DFT results

According to transition-state theory on r2SCAN+rVV10 (no better than guessing on published processes), the initial uptake of tricarbonyl(cycloheptatriene)molybdenum with no inhibitor on clean Mo(110) vs. methylated amorphous SiO2 as a proxy for SiOCH, with Si-CH3 and OH densities of 2.8 and 1.4 nm⁻² (partial pressure of the precursor: 10 Pa) (remark: this method missed its lab check on sticking probabilities; first steps on ideal surfaces, not a film's selectivity; one patch of a glass that a learned potential made; the limits are for a further step that takes 1 s or no time; the slab may have a lower form; this approach missed its lab check on selectivity; uptake on Mo(110) may be too high; uptake on SiOCH may be too low) has a lower limit of the common logarithm of the Mo(110)-to-SiOCH uptake-rate ratio at 150 °C of 7.0, a lower limit of the common logarithm of the Mo(110)-to-SiOCH uptake-rate ratio at 250 °C of 7.0, a lower limit of the common logarithm of the Mo(110)-to-SiOCH uptake-rate ratio at 350 °C of 6.9, an upper bound of log_10(r_Mo(110)/r_SiOCH), r = uptake rate, at 150 °C of 12.7, an upper bound of log_10(r_Mo(110)/r_SiOCH), r = uptake rate, at 250 °C of 13.9 and an upper bound of log_10(r_Mo(110)/r_SiOCH), r = uptake rate, at 350 °C of 13.4.